Calculations on the reaction 4 PC8H18O3* → P2C16H34O5* + PC8H19O3* + PC8H17O3* + H2O* at a full inhibitor layer of octylphosphonic acid (bound by OctPO3H2 → PC8H18O3* + ½ H2; 5.0 per nm²) on clean TiN(100) (A = 1.78 nm² per cell) with transition-state theory on r²SCAN+rVV10 (remark: this method missed its lab check on layers' densities and losses; a higher saddle may lie on the way; other bonds change too; the saddle may be that of another motion; with estimated vibrations) yield an E_a(forward, 250 °C) in the Arrhenius rate law of 2.08 eV, a common logarithm of the preexponential factor (in s⁻¹) of the forward rate constant at 250 °C of 13.4, a log10 of the forward reaction rate constant in s⁻¹, T = 250 °C of -6.6 and a base-10 logarithm of the per-site forward rate in s⁻¹ at 250 °C, assuming no reverse reaction of -6.6.
With transition-state theory on HSE06-D3(BJ)//r²SCAN+rVV10, we obtain for the reaction HfCl4 → HfCl4* (between the inhibitors) at a full inhibitor layer of aniline (bound by aniline → aniline*; 3.3 per nm²), less one molecule per cell, on amorphous HfO2 with a surface F density of 6.7 nm⁻² (in-plane cell area 1.19 nm², pressure of the gas 10 Pa) (remark: not checked against measurements; a lower path may exist; from a constrained structure, not a true saddle; one patch of a glass that a learned potential made; the product can fall back, so it assumes a further step that takes 1 s; the slab has a lower form; the top may be a constrained point on the way into the layer; with estimated vibrations) a log10 of net reaction events per site per second at 150 °C, disregarding competing reactions of 4.1, a log10 of net reaction events per site per second at 250 °C, disregarding competing reactions of 4.1 and a log10 of net reaction events per site per second at 350 °C, disregarding competing reactions of 3.4.